* Sr2Au5Al5 [Pmmm], Cu substituting for Au (next to 6 Al), 1 in 10: v2-sregTM density of states within about 0.4 eV of the Fermi level 0.372 states/eV per atom